{"formula": "bare Cu(100)", "case": "ordered monolayer of the thiol C6HF5S (R-SH → RS* + ½ H2, R = pentafluorophenyl), 3.94 molecules per nm², 2 per cell", "xc": "BEEF-vdW on rev-vdW-DF2 geometries", "remark": "not checked against measurements; without the metal adatoms that real thiolates bind", "reaction energy per molecule (from the uncoated surface and the gas, negative if favourable) [eV]": -1.47}
{"formula": "clean rutile TiO2 (110) surface", "case": "ordered monolayer of the phosphonic acid C18H39O3P (R-PO(OH)2 → RPO3H* + H*, R = octadecyl, H* on a surface anion), packing density 5.23 molecules/nm², 2 per supercell", "xc": "r2SCAN+rVV10 on rev-vdW-DF2 geometries", "remark": "not checked against measurements; sensitive to the slab's thickness; not every molecule is bonded to the surface; protons moved, so the layer isn't quite the equation's product", "reaction energy per molecule (from the uncoated surface and the gas, negative if favourable) [eV]": -3.50}
{"formula": "adsorbate-free Pt(111) surface", "case": "ordered monolayer of the carboxylic acid C7HF5O2 (R-COOH → RCOO* + ½ H2, R = pentafluorophenyl), packing density 4.28 molecules/nm², 2 per supercell", "xc": "r2SCAN+rVV10 on rev-vdW-DF2 geometries", "remark": "not checked against measurements", "reaction energy per molecule (from the uncoated surface and the gas, negative if favourable) [eV]": -1.03, "work function of the uncoated surface [eV]": 5.84}
{"formula": "bare wurtzite ZnO(10-10)", "case": "ordered monolayer of C6H6O (R-OH → RO* + H*, R = phenyl, H* on a surface anion), 3.98 molecules per nm², 2 per cell", "xc": "rev-vdW-DF2", "remark": "not checked against measurements", "reaction energy per molecule (from the uncoated surface and the gas, negative if favourable) [eV]": -1.80, "reaction energy per area (from the uncoated surface and the gas, negative if favourable) [eV/nm²]": -7.1}
{"formula": "pristine (10-10) face of AlN", "case": "ordered monolayer of the carboxylic acid C12H22O2 (R-COOH → RCOO* + H*, R = undec-10-enyl, H* on a surface anion), packing density 2.59 molecules/nm², 2 per supercell", "xc": "BEEF-vdW on rev-vdW-DF2 geometries", "remark": "not checked against measurements", "reaction energy per molecule (from the uncoated surface and the gas, negative if favourable) [eV]": -4.84}
{"formula": "bare NiAl(110)", "case": "ordered monolayer of the alkyne C6H10 (R-C≡CH → RCC* + ½ H2, R = butyl), 3.46 molecules per nm², 2 per cell", "xc": "r2SCAN+rVV10 on rev-vdW-DF2 geometries", "remark": "not checked against measurements", "reaction energy per molecule (from the uncoated surface and the gas, negative if favourable) [eV]": -1.64, "work function of the uncoated surface [eV]": 4.88}
{"formula": "bare Ag(111)", "case": "ordered monolayer of the alkyne C10H18 (R-C≡CH → RCC* + ½ H2, R = octyl), 5.56 molecules per nm², 2 per cell", "xc": "optB88-vdW on rev-vdW-DF2 geometries", "remark": "not checked against measurements", "reaction energy per molecule (from the uncoated surface and the gas, negative if favourable) [eV]": -0.94}
{"formula": "adsorbate-free Ni(111) surface", "case": "ordered monolayer of the amine C12H27N (R-NH2 → RNH2*, R = dodecyl), packing density 3.85 molecules/nm², 1 per supercell", "xc": "rev-vdW-DF2", "remark": "not checked against measurements", "reaction energy per molecule (from the uncoated surface and the gas, negative if favourable) [eV]": -1.76, "reaction energy per area (from the uncoated surface and the gas, negative if favourable) [eV/nm²]": -6.8, "work function of the uncoated surface [eV]": 5.37}
{"formula": "pristine (110) face of RuAl", "case": "ordered monolayer of the alcohol C8H18O (R-OH → RO* + ½ H2, R = octyl), packing density 3.99 molecules/nm², 1 per supercell", "xc": "BEEF-vdW on rev-vdW-DF2 geometries", "remark": "not checked against measurements; r2SCAN+rVV10's magnetism here may be an artefact", "reaction energy per molecule (from the uncoated surface and the gas, negative if favourable) [eV]": -1.32, "work function of the uncoated surface [eV]": 4.90}
{"formula": "adsorbate-free Ir(111) surface", "case": "ordered monolayer of the alcohol C4H10O (R-OH → RO* + ½ H2, R = butyl), packing density 4.49 molecules/nm², 2 per supercell", "xc": "BEEF-vdW on rev-vdW-DF2 geometries", "remark": "not checked against measurements; a thicker slab probably binds a little more strongly", "reaction energy per molecule (from the uncoated surface and the gas, negative if favourable) [eV]": 0.12}
{"formula": "bare MgO(100)", "case": "ordered monolayer of the thiol C8H18S (R-SH → RS* + H*, R = octyl, H* on a surface anion), 3.79 molecules per nm², 1 per cell", "xc": "rev-vdW-DF2", "remark": "not checked against measurements; protons moved, so the layer isn't quite the equation's product", "reaction energy per molecule (from the uncoated surface and the gas, negative if favourable) [eV]": -1.07, "reaction energy per area (from the uncoated surface and the gas, negative if favourable) [eV/nm²]": -4.1}
{"formula": "adsorbate-free Nb(110) surface", "case": "ordered monolayer of the phosphonic acid C18H39O3P (R-PO(OH)2 → RPO3H* + ½ H2, R = octadecyl), packing density 4.34 molecules/nm², 1 per supercell", "xc": "r2SCAN+rVV10 on rev-vdW-DF2 geometries", "remark": "not checked against measurements", "reaction energy per molecule (from the uncoated surface and the gas, negative if favourable) [eV]": -4.74, "work function of the uncoated surface [eV]": 4.67}
{"formula": "adsorbate-free Rh(111) surface", "case": "ordered monolayer of the phosphonic acid C6H7O3P (R-PO(OH)2 → RPO3* + H2, R = phenyl), packing density 4.6 molecules/nm², 2 per supercell", "xc": "optB88-vdW on rev-vdW-DF2 geometries", "remark": "not checked against measurements", "reaction energy per molecule (from the uncoated surface and the gas, negative if favourable) [eV]": -1.37}
{"formula": "bare rutile GeO2(110)", "case": "ordered monolayer of the alcohol C4H10O (R-OH → RO* + H*, R = butyl, H* on a surface anion), 2.8 molecules per nm², 1 per cell", "xc": "BEEF-vdW on rev-vdW-DF2 geometries", "remark": "not checked against measurements; sensitive to the slab's thickness", "reaction energy per molecule (from the uncoated surface and the gas, negative if favourable) [eV]": -1.32}
{"formula": "bare θ-TaN(0001), ending in Ta", "case": "ordered monolayer of the thiol C10H5F17S (R-SH → RS* + ½ H2, R = 1H,1H,2H,2H-perfluorodecyl), 3.36 molecules per nm², 1 per cell", "xc": "BEEF-vdW on rev-vdW-DF2 geometries", "remark": "not checked against measurements; the uncoated surface has a lower, rebuilt form", "reaction energy per molecule (from the uncoated surface and the gas, negative if favourable) [eV]": -3.41}
{"formula": "bare Ta(110)", "case": "ordered monolayer of the amine C12H27N (R-NH2 → RNH2*, R = dodecyl), 5.21 molecules per nm², 2 per cell", "xc": "r2SCAN+rVV10 on rev-vdW-DF2 geometries", "remark": "not checked against measurements", "reaction energy per molecule (from the uncoated surface and the gas, negative if favourable) [eV]": -1.93, "work function of the uncoated surface [eV]": 5.00}
{"formula": "bare CoSi2(111), ending in a Si-Co-Si trilayer", "case": "ordered monolayer of the carboxylic acid C11H5F17O2 (R-COOH → RCOO* + ½ H2, R = 1H,1H,2H,2H-perfluorodecyl), packing density 2.73 molecules/nm², 1 per supercell", "xc": "r2SCAN+rVV10 on rev-vdW-DF2 geometries", "remark": "not checked against measurements", "reaction energy per molecule (from the uncoated surface and the gas, negative if favourable) [eV]": -1.84, "work function of the uncoated surface [eV]": 5.34}
{"formula": "pristine (001) surface of β-Mo2N", "case": "ordered monolayer of the carboxylic acid C19H38O2 (R-COOH → RCOO* + ½ H2, R = octadecyl), packing density 3.69 molecules/nm², 2 per supercell", "xc": "optB88-vdW on rev-vdW-DF2 geometries", "remark": "not checked against measurements; r2SCAN+rVV10's magnetism here may be an artefact; the uncoated surface has a lower, rebuilt form", "reaction energy per molecule (from the uncoated surface and the gas, negative if favourable) [eV]": -4.47}
{"formula": "adsorbate-free Co(0001) surface", "case": "ordered monolayer of the phosphonic acid C7H9O3P (R-PO(OH)2 → RPO3H* + ½ H2, R = benzyl), packing density 3.17 molecules/nm², 1 per supercell", "xc": "r2SCAN+rVV10 on rev-vdW-DF2 geometries", "remark": "not checked against measurements", "reaction energy per molecule (from the uncoated surface and the gas, negative if favourable) [eV]": -2.25, "work function of the uncoated surface [eV]": 5.14}
{"formula": "bare WC(0001), ending in W", "case": "ordered monolayer of the amine C8H19N (R-NH2 → RNH2*, R = octyl), 4.55 molecules per nm², 1 per cell", "xc": "optB88-vdW on rev-vdW-DF2 geometries", "remark": "not checked against measurements", "reaction energy per molecule (from the uncoated surface and the gas, negative if favourable) [eV]": -1.98}
{"formula": "adsorbate-free Al(111) surface", "case": "ordered monolayer of the carboxylic acid C7H5F9O2 (R-COOH → RCOO* + ½ H2, R = 1H,1H,2H,2H-perfluorohexyl), packing density 2.42 molecules/nm², 1 per supercell", "xc": "r2SCAN+rVV10 on rev-vdW-DF2 geometries", "remark": "not checked against measurements; a thicker slab binds a little more weakly", "reaction energy per molecule (from the uncoated surface and the gas, negative if favourable) [eV]": -2.28}
{"formula": "adsorbate-free Au(111) surface", "case": "ordered monolayer of the phosphonic acid C7H9O3P (R-PO(OH)2 → RPO3H* + ½ H2, R = benzyl), packing density 3.43 molecules/nm², 1 per supercell", "xc": "r2SCAN+rVV10 on rev-vdW-DF2 geometries", "remark": "not checked against measurements; without the herringbone reconstruction", "reaction energy per molecule (from the uncoated surface and the gas, negative if favourable) [eV]": -1.00, "work function of the uncoated surface [eV]": 5.26}
{"formula": "bare hexagonal La2O3(0001)", "case": "ordered monolayer of the thiol C18H38S (R-SH → RS* + H*, R = octadecyl, H* on a surface anion), 3.74 molecules per nm², 2 per cell", "xc": "BEEF-vdW on rev-vdW-DF2 geometries", "remark": "not checked against measurements; includes a rearrangement of the surface", "reaction energy per molecule (from the uncoated surface and the gas, negative if favourable) [eV]": -2.26}
{"formula": "clean monoclinic ZrO2(001)", "case": "ordered monolayer of the phosphonic acid C10H6F17O3P (R-PO(OH)2 → RPO3H* + H*, R = 1H,1H,2H,2H-perfluorodecyl, H* on a surface anion), packing density 3.73 molecules/nm², 1 per supercell", "xc": "rev-vdW-DF2", "remark": "not checked against measurements; the surface may rebuild to a lower form", "reaction energy per molecule (from the uncoated surface and the gas, negative if favourable) [eV]": -3.94, "reaction energy per area (from the uncoated surface and the gas, negative if favourable) [eV/nm²]": -14.7}
{"formula": "pristine (10-10) face of GaN", "case": "ordered monolayer of the phosphonic acid C12H24F3O3P (R-PO(OH)2 → RPO3H* + H*, R = 12,12,12-trifluorododecyl, H* on a surface anion), packing density 2.43 molecules/nm², 2 per supercell", "xc": "optB88-vdW on rev-vdW-DF2 geometries", "remark": "not checked against measurements; protons moved, so the layer isn't quite the equation's product", "reaction energy per molecule (from the uncoated surface and the gas, negative if favourable) [eV]": -6.56}
{"formula": "bare TiN(100)", "case": "ordered monolayer of the carboxylic acid C12H25NO2 (R-COOH → RCOO* + ½ H2, R = 11-aminoundecyl), 3.74 molecules per nm², 1 per cell", "xc": "r2SCAN+rVV10 on rev-vdW-DF2 geometries", "remark": "not checked against measurements", "reaction energy per molecule (from the uncoated surface and the gas, negative if favourable) [eV]": -3.51, "work function of the uncoated surface [eV]": 2.80}
{"formula": "bare rutile SnO2(110)", "case": "ordered monolayer of the sulfonic acid C10H5F17O3S (R-SO3H → RSO3* + H*, R = 1H,1H,2H,2H-perfluorodecyl, H* on a surface anion), 3.11 molecules per nm², 2 per cell", "xc": "BEEF-vdW on rev-vdW-DF2 geometries", "remark": "not checked against measurements; sensitive to the slab's thickness", "reaction energy per molecule (from the uncoated surface and the gas, negative if favourable) [eV]": -2.99}
{"formula": "clean monoclinic HfO2(-111)", "case": "ordered monolayer of the carboxylic acid C12H25NO2 (R-COOH → RCOO* + H*, R = 11-aminoundecyl, H* on a surface anion), packing density 4.58 molecules/nm², 2 per supercell", "xc": "rev-vdW-DF2", "remark": "not checked against measurements", "reaction energy per molecule (from the uncoated surface and the gas, negative if favourable) [eV]": -3.02, "reaction energy per area (from the uncoated surface and the gas, negative if favourable) [eV/nm²]": -13.8}
{"formula": "adsorbate-free W(110) surface", "case": "ordered monolayer of the thiol C6HF5S (R-SH → RS* + ½ H2, R = pentafluorophenyl), packing density 4.04 molecules/nm², 2 per supercell", "xc": "BEEF-vdW on rev-vdW-DF2 geometries", "remark": "not checked against measurements", "reaction energy per molecule (from the uncoated surface and the gas, negative if favourable) [eV]": -2.31, "work function of the uncoated surface [eV]": 5.07}
{"formula": "clean monoclinic WO3(001)", "case": "ordered monolayer of the phosphonic acid C6H6F9O3P (R-PO(OH)2 → RPO3H* + H*, R = 1H,1H,2H,2H-perfluorohexyl, H* on a surface anion), packing density 3.69 molecules/nm², 2 per supercell", "xc": "rev-vdW-DF2", "remark": "not checked against measurements; protons moved, so the layer isn't quite the equation's product", "reaction energy per molecule (from the uncoated surface and the gas, negative if favourable) [eV]": -2.40, "reaction energy per area (from the uncoated surface and the gas, negative if favourable) [eV/nm²]": -8.8}
{"formula": "pristine (100) face of ZrN", "case": "ordered monolayer of the phosphonic acid C18H39O3P (R-PO(OH)2 → RPO3H* + ½ H2, R = octadecyl), packing density 3.18 molecules/nm², 1 per supercell", "xc": "BEEF-vdW on rev-vdW-DF2 geometries", "remark": "not checked against measurements", "reaction energy per molecule (from the uncoated surface and the gas, negative if favourable) [eV]": -4.77, "work function of the uncoated surface [eV]": 2.71}
{"formula": "4H-SiC(0001) slab whose top Si atoms each carry one OH", "case": "ordered monolayer of the silanetriol C12H12O3Si (O-H* + R-Si(OH)3 → O-Si(OH)2R* + H2O, R = biphenyl-4-yl), packing density 4.07 molecules/nm², 2 per supercell", "xc": "rev-vdW-DF2", "remark": "not checked against measurements; on the hexagonally stacked one of this polytype's two terraces; the silanes aren't cross-linked", "reaction energy per molecule (from the uncoated surface and the gas, negative if favourable) [eV]": -0.73, "reaction energy per area (from the uncoated surface and the gas, negative if favourable) [eV/nm²]": -3.0}